| Compound | Symmetry | Theory | Log moment slope with log volume | Hydrostatic bulk modulus [GPa] |
|---|---|---|---|---|
| WCrP | Pnma, orthorhombic | DFT-r2SCAN | 2.43 | 246 |